Calculated properties

Compound, Space group, Method, Result
monoclinic VCr3Al, "Cm, monoclinic", r2SCAN meta-GGA, vanadium 3d occupation number per atom 3.9; centre of gravity of the occupied V 3d states with respect to the Fermi energy -1.46 eV; chromium 3d occupation number per atom 5.1; centre of gravity of the occupied Cr 3d states with respect to the Fermi energy -1.90 eV; aluminum 3p occupation number per atom 2.5; centre of gravity of the occupied Al 3p states with respect to the Fermi energy -2.88 eV
tetragonal IrPd2Zn3, "P4/mmm, tetragonal", r2SCAN meta-GGA, iridium 5d occupation number per atom 8.5; centre of gravity of the occupied Ir 5d states with respect to the Fermi energy -2.39 eV; palladium 4d occupation number per atom 9.6; centre of gravity of the occupied Pd 4d states with respect to the Fermi energy -3.30 eV; zinc 3d occupation number per atom 10; centre of gravity of the occupied Zn 3d states with respect to the Fermi energy -7.27 eV
orthorhombic RbGd2AgS4, "Cmcm, orthorhombic", r²SCAN+rVV10, rubidium 4p occupation number per atom 6.0; Rb 4p-band center vs. VBM (occupied states) -10.18 eV; silver 4d occupation number per atom 9.7; Ag 4d-band center vs. VBM (occupied states) -3.74 eV; gadolinium 5d occupation number per atom 1.8; gadolinium 4f occupation number per atom 7.1
monoclinic PtTe2Se2, "C2/m, monoclinic", r²SCAN+rVV10, selenium 4p occupation number per atom 4.4; centre of gravity of the occupied Se 4p states with respect to the Fermi energy -3.27 eV
trigonal AgNpTiO6, "P-31c, trigonal", r2SCAN meta-GGA, silver 4d occupation number per atom 9.8; Ag 4d-band center vs. VBM (occupied states) -1.45 eV; neptunium 6d occupation number per atom 1.6; Np 6d-band center vs. VBM (occupied states) -4.53 eV; neptunium 5f occupation number per atom 3.5; Np 5f-band center vs. VBM (occupied states) -2.74 eV
monoclinic Co2Rh4Ir3, "C2/m, monoclinic", r2SCAN meta-GGA, cobalt 3d occupation number per atom 7.6; centre of gravity of the occupied Co 3d states with respect to the Fermi energy -2.93 eV; rhodium 4d occupation number per atom 8.2; centre of gravity of the occupied Rh 4d states with respect to the Fermi energy -3.17 eV; iridium 5d occupation number per atom 7.9; centre of gravity of the occupied Ir 5d states with respect to the Fermi energy -3.64 eV
CaYbAsBr, R3m, r²SCAN+rVV10, ytterbium 5d occupation number per atom 1.5; ytterbium 4f occupation number per atom 13.8; centre of gravity of the occupied Yb 4f states with respect to the Fermi energy -0.12 eV; arsenic 4s occupation number per atom 1.5; centre of gravity of the occupied As 4s states with respect to the Fermi energy -10.78 eV; arsenic 4p occupation number per atom 4.4
trigonal LaRhPdSn, "P-3m1, trigonal", r2SCAN meta-GGA, lanthanum 5d occupation number per atom 2.0; centre of gravity of the occupied La 5d states with respect to the Fermi energy -2.47 eV; lanthanum 4f occupation number per atom 0.2; centre of gravity of the occupied La 4f states with respect to the Fermi energy -1.95 eV; rhodium 4d occupation number per atom 8.4; centre of gravity of the occupied Rh 4d states with respect to the Fermi energy -2.19 eV
hexagonal TaMnGaC, "P63mc, hexagonal", r2SCAN meta-GGA, tantalum 5d occupation number per atom 4.0; centre of gravity of the occupied Ta 5d states with respect to the Fermi energy -3.71 eV; manganese 3d occupation number per atom 5.5; centre of gravity of the occupied Mn 3d states with respect to the Fermi energy -3.09 eV; gallium 4s occupation number per atom 1.2; centre of gravity of the occupied Ga 4s states with respect to the Fermi energy -6.75 eV
tetragonal Pt9Al2Sb, "P4/mmm, tetragonal", r2SCAN meta-GGA, antimony 5p occupation number per atom 3.0; centre of gravity of the occupied Sb 5p states with respect to the Fermi energy -6.08 eV
orthorhombic WAlSi, "Fdd2, orthorhombic", r2SCAN meta-GGA, tungsten 5d occupation number per atom 5.4; centre of gravity of the occupied W 5d states with respect to the Fermi energy -2.84 eV; aluminum 3p occupation number per atom 2.1; centre of gravity of the occupied Al 3p states with respect to the Fermi energy -4.76 eV; silicon 3p occupation number per atom 2.8; centre of gravity of the occupied Si 3p states with respect to the Fermi energy -4.43 eV
hexagonal Ca3MnN3, "P63/m, hexagonal", r2SCAN meta-GGA, manganese 3d occupation number per atom 5.4; Mn 3d-band center vs. VBM (occupied states) -2.72 eV; nitrogen 2p occupation number per atom 4.6; N 2p-band center vs. VBM (occupied states) -3.10 eV
TlMnRhSe3, Cmcm, r2SCAN meta-GGA, thallium 6s occupation number per atom 1.9; Tl 6s-band center vs. VBM (occupied states) -5.14 eV; thallium 6p occupation number per atom 1.0; manganese 3d occupation number per atom 5.4; Mn 3d-band center vs. VBM (occupied states) -2.78 eV; rhodium 4d occupation number per atom 8.0
orthorhombic KLuZnS3, "Cmcm, orthorhombic", r2SCAN meta-GGA, potassium 3p occupation number per atom 6.0; K 3p-band center vs. VBM (occupied states) -13.07 eV; lutetium 5d occupation number per atom 1.9; lutetium 4f occupation number per atom 14; Lu 4f-band center vs. VBM (occupied states) -3.75 eV; zinc 3d occupation number per atom 10
La3Mg3In8, Immm, r2SCAN meta-GGA, indium 5p occupation number per atom 2.3; centre of gravity of the occupied In 5p states with respect to the Fermi energy -2.75 eV
triclinic C18H8B2N4O4, "P-1, triclinic", r²SCAN+rVV10, oxygen 2p occupation number per atom 4.5; O 2p-band center vs. VBM (occupied states) -5.28 eV; nitrogen 2p occupation number per atom 3.4; N 2p-band center vs. VBM (occupied states) -4.22 eV
orthorhombic FrLaHgS3, "Cmcm, orthorhombic", r²SCAN+rVV10, lanthanum 5d occupation number per atom 1.8; lanthanum 4f occupation number per atom 0.2; La 4f-band center vs. VBM (occupied states) -0.71 eV; mercury 5d occupation number per atom 9.9; Hg 5d-band center vs. VBM (occupied states) -6.17 eV; sulfur 3p occupation number per atom 4.9
rhombohedral BaAgGa2, "R-3m, rhombohedral", r2SCAN meta-GGA, barium 5p occupation number per atom 5.9; centre of gravity of the occupied Ba 5p states with respect to the Fermi energy -13.75 eV; silver 4d occupation number per atom 9.7; centre of gravity of the occupied Ag 4d states with respect to the Fermi energy -5.21 eV; gallium 4s occupation number per atom 1.4; centre of gravity of the occupied Ga 4s states with respect to the Fermi energy -5.78 eV
La6PdSn2, P-62m, r2SCAN meta-GGA, lanthanum 5d occupation number per atom 2.2; centre of gravity of the occupied La 5d states with respect to the Fermi energy -1.33 eV; lanthanum 4f occupation number per atom 0.1; centre of gravity of the occupied La 4f states with respect to the Fermi energy -1.08 eV; palladium 4d occupation number per atom 9.2; centre of gravity of the occupied Pd 4d states with respect to the Fermi energy -3.40 eV
orthorhombic Ti3NiIr2In2Ga, "Amm2, orthorhombic", r2SCAN meta-GGA, gallium 4p occupation number per atom 2.5; centre of gravity of the occupied Ga 4p states with respect to the Fermi energy -3.57 eV
Ti6RhTe2, P-62m, r2SCAN meta-GGA, tellurium 5p occupation number per atom 4.3; centre of gravity of the occupied Te 5p states with respect to the Fermi energy -5.31 eV
CaBi2O4, Pnma, r2SCAN meta-GGA, bismuth 6s occupation number per atom 1.7; Bi 6s-band center vs. VBM (occupied states) -8.69 eV; bismuth 6p occupation number per atom 1.5; Bi 6p-band center vs. VBM (occupied states) -3.76 eV; oxygen 2p occupation number per atom 5.1; O 2p-band center vs. VBM (occupied states) -2.48 eV
rhombohedral Cu3ZnGe, "R-3m, rhombohedral", r2SCAN meta-GGA, copper 3d occupation number per atom 9.8; centre of gravity of the occupied Cu 3d states with respect to the Fermi energy -3.54 eV; zinc 3d occupation number per atom 10; centre of gravity of the occupied Zn 3d states with respect to the Fermi energy -7.65 eV; germanium 4s occupation number per atom 1.6; centre of gravity of the occupied Ge 4s states with respect to the Fermi energy -8.81 eV
triclinic TaAsO4, "P-1, triclinic", r2SCAN meta-GGA, tantalum 5d occupation number per atom 2.3; Ta 5d-band center vs. VBM (occupied states) -4.52 eV; arsenic 4s occupation number per atom 1.4; As 4s-band center vs. VBM (occupied states) -6.80 eV; arsenic 4p occupation number per atom 1.6; As 4p-band center vs. VBM (occupied states) -4.00 eV
cubic ZrRhPdZn, "F-43m, cubic", r2SCAN meta-GGA, zirconium 4d occupation number per atom 3.0; centre of gravity of the occupied Zr 4d states with respect to the Fermi energy -3.09 eV; rhodium 4d occupation number per atom 8.5; centre of gravity of the occupied Rh 4d states with respect to the Fermi energy -2.78 eV; palladium 4d occupation number per atom 9.3; centre of gravity of the occupied Pd 4d states with respect to the Fermi energy -3.93 eV
CrZnAl2, I-4m2, r2SCAN meta-GGA, chromium 3d occupation number per atom 5.3; centre of gravity of the occupied Cr 3d states with respect to the Fermi energy -1.74 eV; zinc 3d occupation number per atom 9.9; centre of gravity of the occupied Zn 3d states with respect to the Fermi energy -7.62 eV; aluminum 3p occupation number per atom 2.6; centre of gravity of the occupied Al 3p states with respect to the Fermi energy -3.80 eV
trigonal TiVCAs, "P-3m1, trigonal", r2SCAN meta-GGA, arsenic 4s occupation number per atom 1.6; centre of gravity of the occupied As 4s states with respect to the Fermi energy -11.70 eV; arsenic 4p occupation number per atom 3.7; centre of gravity of the occupied As 4p states with respect to the Fermi energy -3.90 eV
tetragonal La2Pd4AgGe3, "P-4m2, tetragonal", r2SCAN meta-GGA, lanthanum 5d occupation number per atom 2.0; centre of gravity of the occupied La 5d states with respect to the Fermi energy -2.45 eV; lanthanum 4f occupation number per atom 0.2; centre of gravity of the occupied La 4f states with respect to the Fermi energy -1.95 eV; palladium 4d occupation number per atom 9.3; centre of gravity of the occupied Pd 4d states with respect to the Fermi energy -3.40 eV
CaCo2AsP, I4mm, r2SCAN meta-GGA, phosphorus 3p occupation number per atom 3.9; centre of gravity of the occupied P 3p states with respect to the Fermi energy -4.80 eV
orthorhombic LaNi5Zn7, "Imm2, orthorhombic", r2SCAN meta-GGA, zinc 3d occupation number per atom 10; centre of gravity of the occupied Zn 3d states with respect to the Fermi energy -7.54 eV
orthorhombic Y2ZrRhPt2Zn3, "Amm2, orthorhombic", r2SCAN meta-GGA, platinum 5d occupation number per atom 9.0; centre of gravity of the occupied Pt 5d states with respect to the Fermi energy -3.77 eV; zinc 3d occupation number per atom 10; centre of gravity of the occupied Zn 3d states with respect to the Fermi energy -7.32 eV
monoclinic MgV8O20, "Pm, monoclinic", r²SCAN+U+rVV10, vanadium 3d occupation number per atom 2.9; centre of gravity of the occupied V 3d states with respect to the Fermi energy -5.19 eV; oxygen 2p occupation number per atom 4.8; centre of gravity of the occupied O 2p states with respect to the Fermi energy -4.55 eV